compound	symmetry	case	method	remark	result
Li2PbF6	R3	-	HSEsol	-	computed band gap 5.68 eV
tetragonal CsO2	-	+1.2% (001) biaxial strain	PET-OMat-S (machine-learned potential)	-	elastic strain energy 1.095 meV/atom; ⟨σ_∥⟩ (tension positive) 0.557 GPa
InBi2S4	Pbam	-	DFT (r2SCAN)	-	heat of formation -0.41 eV per atom
MnPt4Cu3	Pmmm, #47	-	MACE-MPA-0 (machine-learned potential)	without LO-TO splitting	maximum zone-center phonon frequency (no LO-TO splitting) 215 cm-1
Cr2NbVO8	Pmmm	on the lattice of Ti2NbVO8	DFT-PBEsol	-	average nearest-neighbor distance ⟨d_NN⟩ 1.960 Å; mean Cr-site bond distance (CN = 6) 1.967 Å
InGa7Se7S	P3m1, #156	+3% (0001) biaxial strain	r²SCAN+D3(BJ)	-	electron effective mass m* 0.13 m_0
Sb4SSeTe4	-	free-standing 2D crystal, +2% uniaxial strain along the shortest lattice vector	HSE06@PBE	doubtful	ionization energy 5.17 eV
Ta2MnPt9	P4/mmm, #123	-	SevenNet-l3i5 (machine-learned potential)	without LO-TO splitting	maximum zone-center phonon frequency (no LO-TO splitting) 229 cm-1